Relaxed structures from a DFT study of interstitial Ag at the 90° Shockley partial in Si (Fd-3m)

They can include metastable forms and reference structures, such as a clean host or a free molecule. Learned potentials proposed many of the starting structures, and made any amorphous part.

The defect in the dipole's cell (AgSi576, charge +1), relaxed in r2SCAN:
577
Lattice="18.8433 -18.9121 -0.0004 21.0148 18.9121 -0.0003 0 0 15.3992" pbc="T T T"
Si 23.085 -12.991 0.045
Si 18.686 -12.187 0.042
Si 25.257 -12.158 0.035
Si 11.928 -9.835 0.033
Si 14.17 -9.042 0.001
Si 9.705 -5.783 0.049
Si 30.71 5.817 0.045
Si 32.943 6.679 0.047
Si 26.253 9.061 0.001
Si 28.491 9.864 0.035
Si 15.17 12.166 0.034
Si 21.756 12.21 0.041
Si 17.345 12.994 0.043
Si 21.014 -16.151 0.106
Si 16.65 -15.312 0.101
Si 16.468 -12.961 0.051
Si 7.474 -6.65 0.055
Si 9.696 -3.368 0.069
Si 31.78 -2.911 0.128
Si 5.069 -2.747 0.112
Si 35.459 2.83 0.096
Si 8.649 2.897 0.128
Si 30.703 3.402 0.075
Si 4.346 3.569 0.104
Si 23.97 12.999 0.051
Si 17.249 15.346 0.099
Si 23.873 15.358 0.096
Si 19.431 16.143 0.105
Si 38.002 -0.412 0.198
Si 2.486 0.404 0.198
Si 35.754 0.382 0.241
Si 4.742 -0.391 0.264
Ag 33.318 1.51 0.365
Si 31.295 -0.644 0.545
Si 9.091 0.619 0.534
Si 29.029 -0.623 1.425
Si 11.361 0.628 1.422
Si 15.743 -0.395 1.686
Si 22.411 -0.385 1.748
Si 18.005 0.396 1.748
Si 24.673 0.407 1.688
Si 26.367 -5.928 1.839
Si 26.424 -3.59 1.799
Si 13.148 -3.47 1.822
Si 19.899 -3.539 1.822
Si 28.64 -2.91 1.782
Si 15.449 -2.74 1.816
Si 22.135 -2.734 1.811
Si 18.284 2.744 1.811
Si 24.966 2.752 1.817
Si 11.777 2.91 1.782
Si 27.264 3.489 1.825
Si 13.991 3.595 1.799
Si 20.52 3.551 1.822
Si 14.053 5.933 1.839
Si 15.297 -9.826 1.931
Si 21.948 -9.841 1.917
Si 28.519 -9.8 1.861
Si 17.53 -9.047 1.918
Si 24.144 -9.037 1.905
Si 30.736 -6.792 1.857
Si 17.56 -6.686 1.874
Si 24.162 -6.694 1.862
Si 13.085 -5.85 1.879
Si 19.793 -5.897 1.864
Si 20.629 5.91 1.863
Si 27.332 5.869 1.88
Si 16.259 6.702 1.861
Si 22.861 6.702 1.874
Si 9.687 6.797 1.857
Si 16.281 9.045 1.904
Si 22.897 9.065 1.917
Si 11.903 9.805 1.862
Si 25.128 9.85 1.931
Si 18.477 9.851 1.916
Si 17.72 -16.142 2.049
Si 19.912 -15.343 2.028
Si 13.089 -12.973 1.982
Si 19.791 -12.988 1.975
Si 15.326 -12.195 1.974
Si 21.989 -12.195 1.964
Si 10.812 -9.018 1.961
Si 10.826 -6.614 1.962
Si 32.916 -5.992 1.967
Si 6.318 -5.883 1.985
Si 32.859 -3.661 2.043
Si 6.246 -3.511 2.024
Si 34.99 -2.778 2.034
Si 8.466 -2.647 2.031
Si 5.441 2.769 2.04
Si 7.57 3.661 2.041
Si 7.508 5.992 1.967
Si 29.588 6.638 1.963
Si 29.607 9.043 1.962
Si 18.443 12.204 1.963
Si 25.107 12.22 1.97
Si 20.641 12.998 1.974
Si 20.541 15.352 2.027
Si 22.736 16.15 2.03
Si 1.424 -0.401 2.12
Si 39.033 0.41 2.127
Si 31.904 2.719 2.114
Si 34.2 3.574 2.055
Si 34.626 -0.434 2.221
Si 5.808 0.423 2.213
Si 8.087 -0.31 2.393
Si 32.288 0.279 2.459
Si 12.374 -0.303 3.417
Si 28.038 0.314 3.426
Si 25.744 -0.398 3.589
Si 14.668 0.406 3.587
Si 29.641 -3.754 3.735
Si 16.551 -3.536 3.747
Si 23.198 -3.53 3.739
Si 18.812 -2.749 3.743
Si 25.421 -2.741 3.716
Si 12.025 -2.644 3.74
Si 19.081 -0.398 3.679
Si 21.336 0.41 3.679
Si 14.997 2.749 3.715
Si 28.374 2.657 3.749
Si 21.605 2.76 3.744
Si 17.219 3.539 3.739
Si 23.865 3.551 3.748
Si 10.774 3.757 3.733
Si 18.64 -9.837 3.848
Si 25.225 -9.825 3.835
Si 27.422 -9.052 3.789
Si 20.855 -9.046 3.836
Si 14.198 -6.661 3.809
Si 20.883 -6.688 3.793
Si 27.421 -6.733 3.769
Si 29.641 -6.059 3.77
Si 16.453 -5.898 3.794
Si 23.098 -5.886 3.782
Si 17.324 5.895 3.781
Si 23.967 5.913 3.794
Si 10.78 6.062 3.77
Si 12.999 6.738 3.768
Si 19.538 6.699 3.793
Si 26.221 6.681 3.81
Si 13.002 9.057 3.789
Si 19.571 9.057 3.836
Si 15.199 9.83 3.834
Si 21.786 9.85 3.848
Si 16.46 -12.982 3.904
Si 23.085 -12.99 3.896
Si 18.675 -12.197 3.893
Si 25.258 -12.158 3.886
Si 11.928 -9.836 3.887
Si 14.17 -9.041 3.853
Si 7.474 -6.65 3.904
Si 9.705 -5.783 3.899
Si 9.696 -3.368 3.919
Si 30.709 5.824 3.909
Si 32.946 6.678 3.911
Si 26.253 9.061 3.852
Si 28.491 9.864 3.886
Si 15.17 12.162 3.886
Si 21.756 12.209 3.893
Si 17.343 12.996 3.894
Si 23.97 12.999 3.901
Si 23.873 15.358 3.947
Si 21.017 -16.151 3.961
Si 16.563 -15.341 3.953
Si 31.771 -2.906 3.982
Si 5.069 -2.747 3.962
Si 37.949 -0.395 4.049
Si 35.369 2.761 3.973
Si 8.649 2.897 3.978
Si 30.683 3.414 3.992
Si 4.348 3.57 3.956
Si 17.246 15.349 3.954
Si 19.421 16.159 3.955
Si 4.744 -0.391 4.116
Si 2.489 0.404 4.052
Si 35.691 0.404 4.112
Si 31.303 -0.645 4.444
Si 9.091 0.619 4.384
Si 29.033 -0.627 5.288
Si 11.361 0.628 5.272
Si 15.743 -0.394 5.536
Si 24.671 0.406 5.539
Si 28.635 -2.912 5.635
Si 22.41 -0.386 5.598
Si 18.005 0.396 5.598
Si 11.777 2.91 5.631
Si 13.991 3.595 5.648
Si 28.52 -9.799 5.711
Si 30.737 -6.792 5.707
Si 17.559 -6.688 5.724
Si 24.16 -6.696 5.712
Si 19.792 -5.899 5.714
Si 26.366 -5.93 5.689
Si 13.085 -5.85 5.729
Si 26.421 -3.593 5.65
Si 13.149 -3.47 5.672
Si 19.898 -3.54 5.672
Si 15.449 -2.739 5.665
Si 22.134 -2.735 5.661
Si 18.284 2.744 5.66
Si 24.963 2.752 5.668
Si 27.26 3.489 5.682
Si 20.519 3.551 5.672
Si 14.053 5.933 5.688
Si 20.629 5.909 5.713
Si 27.332 5.87 5.732
Si 16.259 6.7 5.711
Si 22.861 6.702 5.724
Si 9.687 6.797 5.707
Si 11.904 9.805 5.711
Si 13.093 -13.009 5.836
Si 19.788 -12.991 5.824
Si 15.32 -12.203 5.822
Si 21.986 -12.197 5.814
Si 15.295 -9.833 5.781
Si 21.946 -9.843 5.766
Si 17.527 -9.051 5.768
Si 10.812 -9.016 5.813
Si 24.142 -9.039 5.755
Si 10.827 -6.613 5.812
Si 32.917 -5.991 5.816
Si 6.318 -5.883 5.835
Si 7.509 5.992 5.817
Si 29.587 6.645 5.822
Si 16.282 9.043 5.753
Si 29.606 9.047 5.814
Si 22.897 9.064 5.767
Si 18.477 9.851 5.765
Si 25.128 9.85 5.781
Si 18.443 12.205 5.812
Si 25.107 12.221 5.82
Si 20.639 13.002 5.822
Si 17.7 -16.141 5.883
Si 19.897 -15.346 5.874
Si 32.859 -3.66 5.892
Si 6.246 -3.511 5.874
Si 34.986 -2.761 5.885
Si 8.466 -2.646 5.88
Si 31.961 2.662 5.903
Si 5.443 2.769 5.891
Si 34.181 3.531 5.878
Si 7.571 3.661 5.891
Si 20.536 15.358 5.872
Si 22.733 16.152 5.879
Si 1.413 -0.4 5.967
Si 39.019 0.411 5.966
Si 34.621 -0.414 6.059
Si 5.809 0.423 6.064
Si 8.088 -0.31 6.244
Si 32.343 0.324 6.256
Si 12.375 -0.303 7.266
Si 28.034 0.316 7.277
Si 25.743 -0.397 7.441
Si 14.668 0.406 7.436
Si 19.08 -0.399 7.529
Si 21.334 0.41 7.529
Si 27.422 -9.052 7.638
Si 20.883 -6.689 7.643
Si 27.423 -6.732 7.618
Si 29.642 -6.058 7.619
Si 16.452 -5.899 7.643
Si 23.097 -5.887 7.632
Si 29.646 -3.753 7.583
Si 16.551 -3.537 7.596
Si 23.198 -3.53 7.59
Si 18.812 -2.749 7.593
Si 25.419 -2.741 7.567
Si 12.025 -2.644 7.589
Si 14.997 2.749 7.565
Si 28.391 2.658 7.593
Si 21.604 2.761 7.594
Si 17.219 3.539 7.589
Si 23.863 3.551 7.598
Si 10.776 3.757 7.582
Si 17.324 5.895 7.631
Si 23.967 5.913 7.644
Si 10.78 6.062 7.62
Si 12.999 6.737 7.618
Si 19.538 6.698 7.642
Si 13.002 9.057 7.638
Si 23.084 -12.991 7.745
Si 18.673 -12.199 7.742
Si 25.257 -12.158 7.735
Si 11.929 -9.842 7.735
Si 18.639 -9.839 7.697
Si 25.225 -9.825 7.684
Si 14.169 -9.043 7.701
Si 20.854 -9.047 7.686
Si 14.198 -6.663 7.658
Si 9.705 -5.782 7.749
Si 26.219 6.682 7.66
Si 19.572 9.056 7.684
Si 26.253 9.062 7.701
Si 15.2 9.828 7.683
Si 21.785 9.851 7.697
Si 28.49 9.867 7.737
Si 15.172 12.16 7.733
Si 21.755 12.211 7.74
Si 17.342 12.998 7.742
Si 21.011 -16.151 7.806
Si 16.558 -15.345 7.798
Si 16.458 -12.986 7.751
Si 7.474 -6.648 7.755
Si 9.696 -3.367 7.769
Si 31.773 -2.892 7.824
Si 5.068 -2.746 7.811
Si 35.361 2.76 7.812
Si 8.65 2.897 7.828
Si 30.72 3.388 7.779
Si 4.343 3.569 7.804
Si 30.716 5.805 7.751
Si 32.947 6.671 7.754
Si 23.969 13 7.75
Si 17.244 15.351 7.799
Si 23.872 15.359 7.795
Si 19.42 16.16 7.804
Si 37.947 -0.395 7.896
Si 2.483 0.404 7.897
Si 4.74 -0.391 7.964
Si 35.69 0.403 7.957
Si 31.327 -0.614 8.232
Si 9.092 0.62 8.234
Si 29.056 -0.622 9.124
Si 11.362 0.629 9.122
Si 15.743 -0.394 9.386
Si 22.407 -0.385 9.448
Si 18.005 0.396 9.448
Si 24.667 0.407 9.387
Si 26.368 -5.927 9.538
Si 26.427 -3.588 9.499
Si 13.149 -3.47 9.522
Si 19.898 -3.54 9.522
Si 28.642 -2.905 9.481
Si 15.449 -2.739 9.515
Si 22.133 -2.735 9.511
Si 18.284 2.744 9.511
Si 24.965 2.752 9.515
Si 11.777 2.91 9.482
Si 27.264 3.488 9.521
Si 13.992 3.595 9.498
Si 20.518 3.551 9.522
Si 14.053 5.933 9.539
Si 15.295 -9.833 9.63
Si 21.947 -9.843 9.615
Si 28.52 -9.8 9.561
Si 17.527 -9.051 9.617
Si 24.143 -9.038 9.604
Si 30.737 -6.793 9.555
Si 17.559 -6.689 9.573
Si 24.162 -6.694 9.561
Si 13.085 -5.85 9.578
Si 19.792 -5.899 9.563
Si 20.629 5.91 9.563
Si 27.334 5.869 9.579
Si 16.259 6.701 9.562
Si 22.86 6.702 9.574
Si 9.687 6.796 9.557
Si 16.282 9.044 9.604
Si 22.897 9.065 9.616
Si 11.904 9.803 9.561
Si 18.478 9.849 9.614
Si 25.127 9.851 9.63
Si 17.7 -16.142 9.728
Si 19.896 -15.346 9.722
Si 13.092 -13.01 9.682
Si 19.789 -12.991 9.672
Si 15.32 -12.204 9.669
Si 21.986 -12.197 9.663
Si 10.812 -9.017 9.659
Si 10.827 -6.613 9.661
Si 32.917 -5.993 9.661
Si 6.317 -5.881 9.684
Si 32.86 -3.663 9.728
Si 6.245 -3.51 9.723
Si 34.987 -2.765 9.732
Si 8.466 -2.646 9.73
Si 31.958 2.664 9.732
Si 5.442 2.769 9.737
Si 34.18 3.53 9.72
Si 7.57 3.661 9.739
Si 7.509 5.992 9.666
Si 29.59 6.639 9.659
Si 29.607 9.043 9.66
Si 18.444 12.202 9.658
Si 25.106 12.221 9.669
Si 20.64 13.001 9.671
Si 20.537 15.357 9.719
Si 22.733 16.152 9.728
Si 1.413 -0.4 9.816
Si 39.02 0.41 9.813
Si 34.622 -0.417 9.902
Si 5.808 0.423 9.911
Si 8.088 -0.309 10.092
Si 32.345 0.326 10.074
Si 12.374 -0.303 11.116
Si 28.033 0.318 11.112
Si 25.742 -0.396 11.286
Si 14.668 0.406 11.287
Si 29.641 -3.762 11.43
Si 16.551 -3.536 11.446
Si 23.199 -3.53 11.439
Si 18.812 -2.749 11.443
Si 25.421 -2.74 11.415
Si 12.025 -2.644 11.439
Si 19.079 -0.398 11.379
Si 21.334 0.41 11.379
Si 14.998 2.749 11.415
Si 28.384 2.659 11.438
Si 21.605 2.761 11.443
Si 17.219 3.539 11.439
Si 23.865 3.551 11.446
Si 10.774 3.757 11.432
Si 18.64 -9.838 11.546
Si 25.225 -9.826 11.533
Si 27.421 -9.054 11.488
Si 14.169 -9.042 11.55
Si 20.855 -9.046 11.535
Si 14.198 -6.662 11.508
Si 20.884 -6.688 11.493
Si 27.42 -6.735 11.467
Si 29.64 -6.065 11.468
Si 16.452 -5.899 11.493
Si 23.098 -5.886 11.481
Si 17.323 5.895 11.482
Si 23.967 5.914 11.493
Si 10.78 6.062 11.47
Si 12.999 6.737 11.468
Si 19.537 6.699 11.493
Si 26.22 6.681 11.507
Si 13.002 9.057 11.488
Si 19.571 9.057 11.535
Si 15.198 9.83 11.533
Si 21.785 9.85 11.546
Si 16.561 -15.343 11.643
Si 16.46 -12.984 11.598
Si 23.085 -12.991 11.593
Si 18.675 -12.198 11.59
Si 25.257 -12.159 11.584
Si 11.929 -9.838 11.582
Si 7.474 -6.649 11.603
Si 9.705 -5.782 11.598
Si 9.696 -3.367 11.618
Si 30.707 3.398 11.6
Si 30.713 5.813 11.596
Si 32.946 6.677 11.595
Si 26.253 9.062 11.55
Si 28.491 9.865 11.584
Si 15.17 12.163 11.582
Si 21.756 12.21 11.589
Si 17.345 12.99 11.589
Si 23.969 12.999 11.6
Si 17.25 15.34 11.639
Si 23.873 15.358 11.644
Si 21.016 -16.151 11.651
Si 31.773 -2.917 11.663
Si 5.069 -2.747 11.661
Si 37.95 -0.397 11.743
Si 2.488 0.404 11.744
Si 35.366 2.759 11.651
Si 8.649 2.897 11.677
Si 4.347 3.57 11.651
Si 19.422 16.157 11.652
Si 4.743 -0.391 11.812
Si 35.694 0.402 11.797
Si 31.279 -0.646 12.003
Si 9.091 0.619 12.083
Si 29.037 -0.624 12.966
Si 11.361 0.628 12.971
Si 15.743 -0.395 13.236
Si 24.67 0.408 13.235
Si 26.426 -3.589 13.348
Si 28.643 -2.909 13.329
Si 22.409 -0.385 13.297
Si 18.005 0.396 13.298
Si 11.777 2.91 13.331
Si 13.991 3.595 13.348
Si 28.52 -9.8 13.411
Si 30.736 -6.793 13.406
Si 17.56 -6.687 13.423
Si 24.162 -6.694 13.411
Si 13.085 -5.85 13.428
Si 19.793 -5.898 13.413
Si 26.368 -5.927 13.388
Si 13.148 -3.47 13.372
Si 19.899 -3.539 13.372
Si 15.449 -2.739 13.365
Si 22.134 -2.734 13.36
Si 18.284 2.744 13.361
Si 24.966 2.752 13.365
Si 27.264 3.489 13.37
Si 20.519 3.551 13.372
Si 14.053 5.933 13.389
Si 20.629 5.91 13.413
Si 27.333 5.869 13.428
Si 16.259 6.701 13.411
Si 22.861 6.702 13.423
Si 9.687 6.797 13.407
Si 11.904 9.804 13.411
Si 13.09 -12.992 13.527
Si 19.791 -12.988 13.52
Si 15.323 -12.201 13.515
Si 21.989 -12.195 13.512
Si 15.296 -9.83 13.479
Si 21.948 -9.841 13.465
Si 10.812 -9.016 13.508
Si 17.529 -9.049 13.466
Si 24.144 -9.037 13.454
Si 10.826 -6.613 13.51
Si 32.916 -5.989 13.512
Si 6.318 -5.883 13.534
Si 7.508 5.992 13.516
Si 29.588 6.642 13.508
Si 16.281 9.045 13.454
Si 29.607 9.045 13.509
Si 22.897 9.065 13.467
Si 18.478 9.85 13.465
Si 25.128 9.85 13.48
Si 18.444 12.204 13.51
Si 25.107 12.22 13.519
Si 20.641 12.998 13.52
Si 17.717 -16.143 13.564
Si 19.91 -15.344 13.568
Si 32.86 -3.657 13.583
Si 6.246 -3.511 13.573
Si 34.998 -2.786 13.576
Si 8.466 -2.646 13.58
Si 31.939 2.664 13.556
Si 5.441 2.769 13.588
Si 34.192 3.55 13.551
Si 7.57 3.661 13.59
Si 20.541 15.352 13.566
Si 22.736 16.15 13.577
Si 1.422 -0.401 13.663
Si 34.639 -0.443 13.734
Si 39.031 0.409 13.655
Si 5.808 0.423 13.762
Si 8.087 -0.31 13.943
Si 32.286 0.248 13.859
Si 12.374 -0.303 14.966
Si 28.035 0.319 14.965
Si 25.743 -0.396 15.135
Si 14.668 0.406 15.136
Si 19.081 -0.399 15.229
Si 21.336 0.41 15.229
Si 27.422 -9.052 15.338
Si 20.885 -6.685 15.342
Si 27.422 -6.732 15.318
Si 29.642 -6.059 15.319
Si 16.453 -5.898 15.343
Si 23.099 -5.884 15.331
Si 29.646 -3.753 15.281
Si 16.551 -3.536 15.296
Si 23.2 -3.528 15.289
Si 18.812 -2.749 15.293
Si 25.422 -2.74 15.265
Si 12.025 -2.644 15.289
Si 14.997 2.749 15.265
Si 28.381 2.66 15.289
Si 21.606 2.761 15.293
Si 17.219 3.539 15.289
Si 23.866 3.551 15.297
Si 10.774 3.757 15.282
Si 17.324 5.895 15.331
Si 23.968 5.913 15.343
Si 10.78 6.062 15.32
Si 12.999 6.738 15.318
Si 19.538 6.699 15.342
Si 13.002 9.057 15.338
Si 18.644 -9.83 15.397
Si 25.225 -9.825 15.384
Si 20.858 -9.042 15.385
Si 14.198 -6.661 15.358
Si 26.221 6.681 15.358
Si 19.571 9.057 15.385
Si 15.198 9.832 15.383
Si 21.785 9.85 15.397
